initially clean Al(111) with 4.8 F atoms added per nm², recoil ejection of AlF from the surface, kick along the outward normal to the group AlF as a whole with ligands that it shared with its neighbours, which has 8 Al-Al and 1 F-Al bonds to the surface and whose Al lies 4.36 Å below the highest atom, 0.83 nm² cell at 0 K
functional: r²SCAN molecular dynamics
remark: not checked against measurements
outward kinetic energy left to the AlF once it has escaped (estimated after a recoil of 5.486 eV): 0.18 eV
outward kinetic energy left to the AlF once it has escaped (estimated after a recoil of 5.788 eV): 0.10 eV
outward kinetic energy left to the AlF once it has escaped (estimated after a recoil of 6.106 eV): 0.18 eV
outward kinetic energy left to the AlF once it has escaped (estimated after a recoil of 6.47 eV): 0.49 eV
outward kinetic energy left to the AlF once it has escaped (estimated after a recoil of 7.439 eV): 1.44 eV